an isolated pair of neutral Cr and Y atoms (lowest electronic state found, head-on collision, by centre-of-mass energy) was studied in scalar-relativistic CCSD(T) (remark: not checked against measurements), where its internuclear separation at closest approach for E = 1 eV equals 1.861 Å, its internuclear separation at closest approach for E = 30 eV equals 1.271 Å, its internuclear separation at closest approach for E = 100 eV equals 1.022 Å, its internuclear separation at closest approach for E = 300 eV equals 0.804 Å, its internuclear separation at closest approach for E = 1000 eV equals 0.578 Å and its internuclear separation at closest approach for E = 3000 eV equals 0.3988 Å. Within scalar-relativistic PBE0, an isolated pair of neutral Re and Tl atoms (lowest electronic state found, head-on collision, by centre-of-mass energy) (remark: not checked against measurements) is found to have an internuclear separation at closest approach for E = 300 eV of 1.030 Å, an internuclear separation at closest approach for E = 1000 eV of 0.785 Å and an internuclear separation at closest approach for E = 3000 eV of 0.592 Å. a pair of neutral La and Pb atoms in vacuum (lowest electronic state found, head-on collision, by centre-of-mass energy) was studied in scalar-relativistic MP2 (remark: not checked against measurements; lacks spin-orbit coupling, which matters here; less sure, as one determinant describes the pair poorly), where its internuclear separation at closest approach for E = 3 eV equals 2.139 Å and its internuclear separation at closest approach for E = 10 eV equals 1.925 Å. Within scalar-relativistic Hartree-Fock, a pair of neutral Os and Ir atoms in vacuum (lowest electronic state found, head-on collision, by centre-of-mass energy) (remark: not checked against measurements; lacks spin-orbit coupling, which matters here) is found to have an internuclear separation at closest approach for E = 3 eV of 1.948 Å, an internuclear separation at closest approach for E = 10 eV of 1.710 Å, an internuclear separation at closest approach for E = 30 eV of 1.468 Å, an internuclear separation at closest approach for E = 100 eV of 1.225 Å and an internuclear separation at closest approach for E = 300 eV of 1.002 Å.